Task: estimate the DFT-r2SCAN result for Sc2NbCu (space group P4/mmm).
Answer: Sc 3d electron count per atom (filled states) 1.9, centre of gravity of the occupied Sc 3d states with respect to the Fermi energy -1.55 eV, Nb 4d electron count per atom (filled states) 4.4, centre of gravity of the occupied Nb 4d states with respect to the Fermi energy -1.35 eV, Cu 3d electron count per atom (filled states) 9.7 and centre of gravity of the occupied Cu 3d states with respect to the Fermi energy -3.37 eV

Task: estimate the DFT-r2SCAN result for Zr6InSb2 (space group P-62m).
Answer: Zr 4d electron count per atom (filled states) 3.1, centre of gravity of the occupied Zr 4d states with respect to the Fermi energy -1.56 eV, In 5s electron count per atom (filled states) 1.1, centre of gravity of the occupied In 5s states with respect to the Fermi energy -6.20 eV, In 5p electron count per atom (filled states) 2.5 and centre of gravity of the occupied In 5p states with respect to the Fermi energy -2.01 eV

Task: estimate the DFT-r2SCAN result for Fe2V13 (space group P-1).
Answer: V 3d electron count per atom (filled states) 4.0, centre of gravity of the occupied V 3d states with respect to the Fermi energy -1.53 eV, Fe 3d electron count per atom (filled states) 6.9 and centre of gravity of the occupied Fe 3d states with respect to the Fermi energy -2.20 eV

Q: What does r²SCAN+rVV10 give for BrCl2LiSr (space group P2_1/m)?
A: The Br 4p electron count per atom (filled states) is 5.8, the occupied Br 4p band centre relative to the VBM is -0.91 eV, the Cl 3p electron count per atom (filled states) is 5.8 and the occupied Cl 3p band centre relative to the VBM is -1.32 eV.

Q: What does DFT-r2SCAN give for Fe2IrPd2Pt2 (space group C2/m)?
A: The Fe 3d electron count per atom (filled states) is 6.4, the centre of gravity of the occupied Fe 3d states with respect to the Fermi energy is -3.66 eV, the Ir 5d electron count per atom (filled states) is 8.1, the centre of gravity of the occupied Ir 5d states with respect to the Fermi energy is -2.84 eV, the Pd 4d electron count per atom (filled states) is 9.3 and the centre of gravity of the occupied Pd 4d states with respect to the Fermi energy is -3.33 eV.

Task: estimate the r²SCAN+rVV10 result for NH4Y(C2O4)(SO4)·H2O (space group P2_1/c).
Answer: N 2p electron count per atom (filled states) 4.2, occupied N 2p band centre relative to the VBM -6.98 eV, H 1s electron count per atom (filled states) 0.4, occupied H 1s band centre relative to the VBM -7.13 eV, Y 4d electron count per atom (filled states) 1.1 and occupied Y 4d band centre relative to the VBM -4.07 eV

Task: estimate the r²SCAN+rVV10 result for Mn2TiSe3 (space group Pm).
Answer: Mn 3d electron count per atom (filled states) 5.5, centre of gravity of the occupied Mn 3d states with respect to the Fermi energy -3.34 eV, Ti 3d electron count per atom (filled states) 2.9, centre of gravity of the occupied Ti 3d states with respect to the Fermi energy -2.34 eV, Se 4p electron count per atom (filled states) 4.8 and centre of gravity of the occupied Se 4p states with respect to the Fermi energy -3.96 eV

Q: What does DFT-r2SCAN give for Ag5Zn (space group R-3c)?
A: The Ag 4d electron count per atom (filled states) is 9.9, the centre of gravity of the occupied Ag 4d states with respect to the Fermi energy is -4.90 eV, the Zn 3d electron count per atom (filled states) is 10 and the centre of gravity of the occupied Zn 3d states with respect to the Fermi energy is -7.62 eV.

Q: What does r²SCAN+rVV10 give for C15H18ClNO4S (space group P2_1)?
A: The C 2p electron count per atom (filled states) is 2.7, the occupied C 2p band centre relative to the VBM is -4.86 eV, the H 1s electron count per atom (filled states) is 0.7, the occupied H 1s band centre relative to the VBM is -4.99 eV, the O 2p electron count per atom (filled states) is 4.6 and the occupied O 2p band centre relative to the VBM is -3.90 eV.

Task: estimate the r²SCAN+rVV10 result for Cs4HITe (space group I4mm).
Answer: Te 5p electron count per atom (filled states) 5.4, occupied Te 5p band centre relative to the VBM -0.26 eV, I 5p electron count per atom (filled states) 5.7 and occupied I 5p band centre relative to the VBM -2.66 eV

Task: estimate the DFT-r2SCAN result for Ba4Zn3In (space group Pmm2).
Answer: Ba 5p electron count per atom (filled states) 6.0, centre of gravity of the occupied Ba 5p states with respect to the Fermi energy -14.37 eV, Zn 3d electron count per atom (filled states) 10, centre of gravity of the occupied Zn 3d states with respect to the Fermi energy -7.23 eV, In 5s electron count per atom (filled states) 1.7 and centre of gravity of the occupied In 5s states with respect to the Fermi energy -5.24 eV

Task: estimate the DFT-r2SCAN result for CuHfInS2Se (space group Cmcm).
Answer: Se 4p electron count per atom (filled states) 4.7, occupied Se 4p band centre relative to the VBM -3.55 eV, S 3p electron count per atom (filled states) 4.7 and occupied S 3p band centre relative to the VBM -3.61 eV

Task: estimate the r²SCAN+rVV10 result for RbKBa2Br6 (space group R3).
Answer: Rb 4p electron count per atom (filled states) 6.0, occupied Rb 4p band centre relative to the VBM -8.64 eV, K 3p electron count per atom (filled states) 6.0, occupied K 3p band centre relative to the VBM -11.39 eV, Ba 5p electron count per atom (filled states) 6.0 and occupied Ba 5p band centre relative to the VBM -10.74 eV

Task: estimate the r²SCAN+rVV10 result for LaSb5Y4 (space group Immm).
Answer: Sb 5p electron count per atom (filled states) 3.9 and centre of gravity of the occupied Sb 5p states with respect to the Fermi energy -2.12 eV

Q: What does DFT-r2SCAN give for V5Ru2Rh (space group I4/mmm)?
A: The V 3d electron count per atom (filled states) is 3.9, the centre of gravity of the occupied V 3d states with respect to the Fermi energy is -2.18 eV, the Ru 4d electron count per atom (filled states) is 7.3, the centre of gravity of the occupied Ru 4d states with respect to the Fermi energy is -3.49 eV, the Rh 4d electron count per atom (filled states) is 8.2 and the centre of gravity of the occupied Rh 4d states with respect to the Fermi energy is -3.84 eV.

Task: estimate the r²SCAN+U+rVV10 result for Rb3Mo2Cl9 (space group P63/mmc).
Answer: Rb 4p electron count per atom (filled states) 6.0, occupied Rb 4p band centre relative to the VBM -9.35 eV, Mo 4d electron count per atom (filled states) 4.6, occupied Mo 4d band centre relative to the VBM -2.68 eV, Cl 3p electron count per atom (filled states) 5.5 and occupied Cl 3p band centre relative to the VBM -2.31 eV